| crystal | space group | case | functional | remark | result |
|---|---|---|---|---|---|
| rhombohedral Al2AsSb | R3m | - | PBEsol | - | mh* (harmonic average over directions) 0.191 mₑ; GH 32.90 GPa; Hill Young's modulus EH 83.62 GPa; C11 109.6 GPa; C12 37.91 GPa |
| orthorhombic Rb2NaAgTiSe4 | C222 | - | r²SCAN+D3(BJ) | - | mh* (harmonic average over directions) 0.900 mₑ; maximum phonon frequency at Γ (simulation cell) 334.8 cm^-1 |
| tetragonal Cu2BrI | P4_2cm | - | r²SCAN+D3(BJ) | - | density 5.189 g/cm³; mean nearest-neighbor separation 2.319 Å; length of lattice vector a 4.042 Å; lattice parameter c 13.08 Å; ⟨d⟩ from the Cu site to its 2 NNs 2.357 Å |
| Cd2SrAs2 | P-3m1 | - | SOGGA | - | lowest ω_opt(Γ) (< 0 if imaginary) 61.12 cm^-1 |
| Li2GaAlSe2S2 | C2 | on the lattice of Li2InAlSe2S2 | PBEsol | - | lowest ω_opt(Γ) (< 0 if imaginary) 93.82 cm^-1 |
| InAl3Sb4 | Pmm2 | -1.6% uniaxial strain along [100] | PBEsol | - | theoretical bandgap energy 0.76 eV |
| tetragonal Cs2K2Mg4SbAs3 | I4mm | - | r²SCAN+SOC | - | conduction-band effective mass 0.19 mₑ |
| rhombohedral TaTe2H | R3m | - | MS-PBEl | - | theoretical smallest direct gap 1.751 eV |
| Pd3In | Pm-3m | - | MACE-MPA-0 (machine-learned potential) | - | mean atomic volume 16.8 Å³/atom |
| cubic Fr2TlGaCl6 | Fm-3m | on the lattice of Fr2TlInCl6 | PET-MAD-S 1.6+D3(BJ) (machine-learned potential) | without LO-TO splitting | top zone-centre optical mode 271 cm^-1 |
| rhombohedral In4AlAs3Sb2 | R3m | +0.75% biaxial strain in the (0001) plane | MACE-MPA-0 (machine-learned potential) | - | lowest ω_opt(Γ) (< 0 if imaginary) 26.97 cm^-1 |
| monoclinic Pb5Se4Te | C2/m | +0.75% uniaxial strain along [001] | HSE06 | - | theoretical bandgap energy 0.81 eV |
| tetragonal MoSi | P4/nmm | - | rSCAN | - | mean atomic volume 14.0 Å³/atom |
| trigonal Y2O2Se | P-3m1 | -1% uniaxial strain along [11-20] | PBEsol | - | lowest ω_opt(Γ) (< 0 if imaginary) 138.6 cm^-1; lattice thermal conductivity at 300 K, averaged over x, y and z 15.15 W/(m·K); lattice thermal conductivity perpendicular to the c axis at 300 K 15.73 W/(m·K); c-axis phonon thermal conductivity κph at T = 300 K 13.97 W/(m·K); lattice thermal conductivity (κxx + κyy + κzz)/3 at 300 K with one isotope per element 15.79 W/(m·K) |
| rhombohedral MgZnTiSnO6 | R3 | - | AM05 | - | conduction-band effective mass 0.97 mₑ |
| monoclinic Y2C3N6 | C2/m | -2.4% biaxial strain in the (001) plane | LC-ωPBE | - | theoretical bandgap energy 8.57 eV |
| hexagonal ScZrN | P-6m2 | - | PET-OMAD-S (machine-learned potential) | - | mean atomic volume 15.5 Å³/atom |
| monoclinic AgTaWMo | Pm | - | TM | - | N(E) within ~0.2 eV of EF 0.808 states/eV per atom; mean carrier speed at the Fermi energy 3.360 10⁵ m/s |
| monoclinic Be2Zn4S2TeSe3 | C2 | - | HSE06 | - | theoretical smallest direct gap 2.776 eV |
| tetragonal InAsO4 | I4_1/a | - | PBEsol | - | conduction-band effective mass 0.20 mₑ |
| Mg2ZnCd3Se3Te3 | Cm | - | WC | doubtful: it includes the strain energy of another functional's geometry | formation energy from the elements -0.64 eV per atom |
| orthorhombic InGa2AlAs4 | Amm2 | - | HSE06 | - | mean atomic volume 24.3 Å³/atom |
| rhombohedral MgHg2ZnSe4 | R3m | +1.6% uniaxial strain along [0001] | r²SCAN+SOC | - | theoretical smallest direct gap 0.327 eV |
| Cs2AcLaS3O | Pm | - | SCAN+rVV10 | - | conduction-band effective mass 0.60 mₑ |